DFT results

When interstitial Li complexed with a substitutional Ti impurity at the Hf site in monoclinic hafnia (space group P2_1/c, #14) (net spin 0 μB at charge +1 and 1 μB at charge 0) is calculated with r²SCAN (remark: from an extrapolated curve; such barriers missed their lab check, and real ones can be far lower), the classical thermal barrier for electron capture from the 1D configuration-coordinate model, starting charge state +1 is 0.16 eV.
We ran LAK on r2SCAN geometries on an In atom (bonded to 5 O; 3.88 Å from the defect) at an O vacancy (charge +2; the missing O was bonded to 2 In and 2 Zn; nearest metals In at 2.4 Å, In at 2.7 Å, Zn at 2.7 Å, Zn at 2.7 Å and Zn at 2.7 Å) in amorphous In-Zn-O with In:Zn = 1:1 (remark: such values missed their lab check, which had only other elements; a learned potential made the glass) and found that its ¹¹⁵In NMR quadrupolar coupling parameter C_Q is 287 MHz.
When a substitutional La impurity at the Zr site in zircon (ZrSiO4) (net spin 2 μB at charge +1 and 1 μB at charge 0) is calculated with HSE06, the total mass-weighted distortion ΔQ (+1/0) is 2.12 amu^½ Å and the largest single-atom relaxation between charge states +1 and 0 is 0.19 angstrom.
We ran rev-vdW-DF2 on the band of the bend of OH bonded to Si (the higher in wavenumber of 2 such; 2 modes per cell) at the reacting site before the step O-H* + O-MoCl4* → (O)2MoCl3* + HCl (earlier: MoCl5 binds at O-H and loses Cl as HCl) on a-SiO2 with 4.1 surface OH sites per nm² (1.5 nm² cell) (remark: such values missed their lab check in r2SCAN+rVV10; one small patch, and a learned potential made the glass) and found that its intensity-weighted mean harmonic frequency is 874 cm⁻¹.